First-principles data

Within r²SCAN, Rh₅Ti (space group Cmmm) (uniaxially strained by +2% along [001]) is found to have a D(E) averaged from about 0.2 eV below to about 0.2 eV above EF of 1.032 states/eV per atom, an E(ε) − E(0) of 4.355 meV per atom and a uniaxial stress (tension positive) of 5.013 GPa.